Simulation summary

Ru(0001)-p(2×2)-O (θ = 1/4, hcp sites), C atom (bonded to 2 H and O, and to Ru of the surface) of intact adsorbed HCHO, adsorbed at an areal density of 0.99/nm²
functional: RPBE ΔSCF on r2SCAN+rVV10 geometries
C 1s core-level binding energy (CLBE, Fermi-level reference, aligned to one measured peak): 284.08 eV

surface-hydroxylated m-ZrO₂(-111) (4.5 OH_br/nm²), C atom (in CHO2; bonded to H and 2 O) of reacted HCOOH (split into CHO2 (on Zr) and H (on O)), adsorbed at an areal density of 0.75/nm²
functional: HSE06 ΔSCF on r2SCAN+rVV10 geometries
remark: its lab check passed, but had no case like this; other products may be lower; less sure, as electrons probably drifted into a level that the hole pulls down
C 1s BE (vs. E_vac of the adsorbate-free surface, one-point calibration to experiment): 293.93 eV

α-cristobalite SiO₂(101) surface with 4.9 single silanol groups per nm², C atom (in C3H7AlO; bonded to 3 H and C; one of 2 alike) of the adsorbed product of the step O-AlMe(OiPr)* + H → O-Al(OiPr)* + CH4 (earlier: AlMe2(OiPr) monomer binds at O-H and loses Me as CH4), adsorbed at an areal density of 0.61/nm²
functional: PBEsol ΔSCF on r2SCAN+rVV10 geometries
remark: its lab check passed, but had no case like this; the product may have lower forms
C 1s BE (vs. E_vac of the adsorbate-free surface, one-point calibration to experiment): 289.93 eV

clean (-111)-oriented monoclinic HfO₂ surface, C atom (in C4H12NSi; bonded to 3 H and Si; one of 2 alike) of reacted SiMe2(NMe2)2 (split into C4H12NSi (on Hf and O) and C2H6N (on Hf)), adsorbed at an areal density of 0.76/nm²
functional: HSE06 ΔSCF on r2SCAN+rVV10 geometries
remark: its lab check passed, but had no case like this; other products may be lower
C 1s BE (vs. E_vac of the adsorbate-free surface, one-point calibration to experiment): 289.94 eV

pristine am-InGaZnO₄ surface, C atom (bonded to H, 2 C and Ru; one of 8 alike) of intact adsorbed Ru(EtCp)2, adsorbed at an areal density of 0.86/nm²
functional: r2SCAN ΔSCF on r2SCAN+rVV10 geometries
remark: its lab check passed, but had no case like this; one small patch, and a learned potential made the glass; a bond of the surface opens
C 1s BE (vs. E_vac of the adsorbate-free surface, one-point calibration to experiment): 291.18 eV

Si₃N₄ (amorphous, 4.3 NH₂ + 4.3 NH per nm²), C atom (bonded to H, 2 C and Mg; one of 6 alike) of intact adsorbed MgCp2, adsorbed at an areal density of 0.86/nm²
functional: r2SCAN ΔSCF on r2SCAN+rVV10 geometries
remark: its lab check passed, but had no case like this; one small patch, and a learned potential made the glass; the surface is metastable, as it has a lower form; partly dissociated, with a bond stretched by over 18%
C 1s BE (vs. E_vac of the adsorbate-free surface, one-point calibration to experiment): 287.62 eV

p(2×2) asymmetric-dimer reconstruction of clean Si(100), C atom (bonded to H and 2 C, and to Si of the surface; one of 2 alike) of intact adsorbed aniline, adsorbed at an areal density of 0.85/nm²
functional: r2SCAN ΔSCF on r2SCAN+rVV10 geometries
C 1s BE (vs. E_vac of the adsorbate-free surface, one-point calibration to experiment): 289.78 eV

bare Ir(111) surface, C atom (bonded to O, and to Ir of the surface) of intact adsorbed CO, adsorbed at an areal density of 0.98/nm²
functional: RPBE ΔSCF on r2SCAN+rVV10 geometries
C 1s core-level binding energy (CLBE, Fermi-level reference, aligned to one measured peak): 285.94 eV

O(2×1)/Mo(110) with threefold-hollow adsorption at θ_O = 0.5, C atom (bonded to 3 H and Si; one of 2 alike) of intact adsorbed SiMe2(NMe2)2, adsorbed at an areal density of 0.89/nm²
functional: RPBE ΔSCF on r2SCAN+rVV10 geometries
remark: its lab check passed, but had no case like this; the hole is probably overscreened in this small cell
C 1s core-level binding energy (CLBE, Fermi-level reference, aligned to one measured peak): 284.05 eV

bare Cu(111) surface, C atom (bonded to 3 H and Si) of intact adsorbed SiH3Me, adsorbed at an areal density of 1.14/nm²
functional: r2SCAN ΔSCF on r2SCAN+rVV10 geometries
remark: its lab check passed, but had no case like this
C 1s core-level binding energy (CLBE, Fermi-level reference, aligned to one measured peak): 284.01 eV

bare α-Al2O3(0001), C atom (in C2H6N; bonded to 3 H and N; one of 2 alike) of reacted SiMe2(NMe2)2 (split into C4H12NSi (on Al and O) and C2H6N (on Al)), coverage 0.73 per nm²
functional: r2SCAN ΔSCF on r2SCAN+rVV10 geometries
remark: its lab check passed, but had no case like this; other products may be lower
C 1s BE (vs. E_vac of the adsorbate-free surface, one-point calibration to experiment): 289.87 eV

clean C54-TiSi₂(001), C atom (bonded to 2 H, N and C; one of 4 alike) of intact adsorbed SiH2(NEt2)2, adsorbed at an areal density of 0.64/nm²
functional: RPBE ΔSCF on r2SCAN+rVV10 geometries
remark: its lab check passed, but had no case like this; the thin slab distorts; the surface is metastable, as it has a lower form; partly dissociated, with a bond stretched by over 18%
C 1s core-level binding energy (CLBE, Fermi-level reference, aligned to one measured peak): 285.56 eV

bare W(110) surface, C atom (bonded to 3 F and C; C-F 1.33 to 1.39 Å, C-C 1.50 Å) of intact adsorbed hexafluoroacetylacetone (enol), adsorbed at an areal density of 0.88/nm²
functional: r2SCAN ΔSCF on r2SCAN+rVV10 geometries
remark: its lab check passed, but had no case like this
C 1s core-level binding energy (CLBE, Fermi-level reference, aligned to one measured peak): 291.71 eV

bare Co(0001) surface, C atom (bonded to F and 2 C, and to 2 Co of the surface) of intact adsorbed hexafluorobutadiene, adsorbed at an areal density of 1.19/nm²
functional: PBEsol ΔSCF on r2SCAN+rVV10 geometries
remark: its lab check passed, but had no case like this
C 1s core-level binding energy (CLBE, Fermi-level reference, aligned to one measured peak): 286.56 eV

gaseous ethylene glycol, C atom (bonded to 2 H, O and C; one of 2 alike), isolated molecule
functional: r2SCAN ΔSCF on r2SCAN+rVV10 geometries
carbon 1s ionisation energy referred to the vacuum level and calibrated against one measured line: 292.30 eV
ΔBE(C 1s) vs. gas-phase CH₄ (reference C bonded to 4 H): 1.46 eV
ΔBE_initial(C 1s) vs. C bonded to 4 H in CH₄(g): 1.83 eV
final-state relaxation contribution to the C 1s chemical shift from carbon bonded to 4 hydrogen atoms in the free CH₄ molecule: -0.37 eV